Compound & Space group & System & Theory & Remark & Result \\
\hline
Mn$_6$GaGe & #187 & - & DFT-r2SCAN & - & formation energy -0.13 eV/atom \\
Mo3Pd13 & Amm2 & interstitial C & DFT-r2SCAN & - & E$_b$ of one added C atom -0.44 eV; relaxation volume Ω$_{rel}$ of an interstitial carbon atom 7.9 Å3; change in the cell's net magnetic moment due to a single carbon interstitial 0.00 μB \\
Tl3Mo15Se19 & P21/m & - & DFT-r2SCAN & - & V/N 23.0 Å³/atom \\
MgCoSi$_2$ & #63 & (010) surface plane & the study of adsorption in the RPA (on RPBE's orbitals and structures) & - & RPA energy of atop CO relative to its most stable non-atop site 0.05 eV \\
BaPtSn & Pnma & - & DFT-r2SCAN & - & calculated electronic band gap 0.00 eV \\
NaCu$_7$In$_8$Te$_{16}$ & #82 & (100) surface plane & DFT-r2SCAN & - & surface formation energy 0.32 J m-2 \\
Cs$_3$(SH)S & #14 & - & r2SCAN+rVV10 & - & hole polaron level depth (ε$_{pol}$ − E$_{VBM}$) 1.00 eV; energy gain upon hole self-trapping 0.458 eV \\
NiPt$_4$ & #87 & - & DFT-r2SCAN & - & V/N 14.5 Å³/atom \\
Ca$_4$Zr$_3$TiO$_{12}$ & #107 & (310) surface plane & r2SCAN+rVV10 & perhaps lowered by a distortion & surface formation energy 1.35 J m-2 \\
Cs4KBi4 & C2/m & - & r2SCAN+rVV10 & - & ρ$_{calc}$ 5.23 g/cm3; energy relative to the most stable decomposition products 22 meV per atom; crystal binding energy relative to isolated atoms 2.10 eV/atom; DOS at E$_F$ 0.26 per eV per atom \\
TiTa$_2$Fe$_8$Al & #160 & - & DFT-r2SCAN & - & G-modulus 105 GPa; Young's modulus E 261 GPa \\
Cu$_2$HfSe$_3$ & #12 & (20$\bar{1}$) surface plane & r2SCAN+rVV10 & - & IP 5.14 eV \\
Ag8Bi7RuF32 & I4/mmm & - & r2SCAN0 & - & ρ$_{calc}$ 7.08 g/cm3; energy relative to the most stable decomposition products 37 meV per atom \\
orthorhombic BaZn$_2$As$_2$ & - & - & r2SCAN+rVV10 & - & crystal elongation from the Wulff construction 1.01; flatness of the Wulff construction 1.02; fractional area of the dominant set of symmetry-equivalent faces on the Wulff polyhedron 21 %; average surface energy of the equilibrium crystal shape 0.83 J m-2; E$_f$ of a 5 nm nanoparticle -0.698 eV/atom; Wadell sphericity of the Wulff polyhedron 0.95 \\
Bi$_2$Sn$_3$Te$_6$ & #166 & - & DFT-r2SCAN & - & V/N 34.2 Å³/atom \\
Rh2Cu & P-3m1 & - & DFT-r2SCAN & - & V/N 13.1 Å³/atom \\
HfTi$_2$ & #191 & (21$\bar{3}$1) surface plane & DFT-r2SCAN & - & surface formation energy 2.18 J m-2 \\
YCo2Ge2 & I4/mmm & - & DFT-r2SCAN & - & G-modulus 74 GPa; Young's modulus E 185 GPa \\
MgIr$_4$B$_4$ & #86 & (120) surface plane & DFT-r2SCAN & perhaps lowered by a distortion & surface formation energy 1.56 J m-2 \\
Y$_2$MnS$_4$ & #36 & - & r2SCAN+rVV10 & - & largest atom-resolved magnetic moment 4.32 μB; magnetisation μ$_{0M}$ 0.00 T; min(E$_{non}$-FM) − E$_{FM}$ -13 meV per magnetic atom \\
GaAlP$_2$ & #115 & - & DFT-r2SCAN & - & formation energy -0.63 eV/atom \\
CaCl2-type platinum dioxide & - & Cu$_{\mathrm{i}}$ defect & DFT-r2SCAN & may include the filling of a band & E$_b$ of one added Cu atom -2.88 eV \\
enargite-type Cu$_3$SbS$_4$ & - & - & RPBE & - & RPBE adsorption energy of O 2.07 eV; E$_{ads}$ of OH (RPBE) 1.04 eV; RPBE adsorption energy of O relative to that of OH 1.02 eV \\
Pd$_4$InSb & #62 & (111) surface plane & DFT-r2SCAN & - & surface formation energy 1.00 J m-2 \\